{"formula": "monoclinic HfO2", "sg": "P21/c", "case": "Sn on Hf's site next to interstitial N, charge -1, on the O site with 3 Hf at 2.04 to 2.14 Å, atom: Sn with 1 N at 2.06 Å and 6 O at 2.07 to 2.29 Å, part of the defect", "xc": "PBEsol ΔSCF on r2SCAN geometries", "remark": "such values missed their lab check, which had only other elements", "core-level Sn 3d binding-energy shift (relative to Sn on Hf's site at charge 0) [eV]": -0.39}